When Ru(cyclo[CH2CHCHCHCHCH])(CO)3 adsorbed on Al-terminated RuAl(100) is calculated with rev-vdW-DF2 (remark: some starts fell apart, so it may be short-lived), the shortest adsorbate-to-substrate Ru–Al bond distance is 2.56 Å, the shortest adsorbate-to-substrate C–Al bond distance is 2.04 Å, the longest C–C bond in the adsorbed species is 1.54 Å, the longest Ru-C bond length in the adsorbate is 2.34 Å and the longest C-O bond length in the adsorbate is 1.17 Å.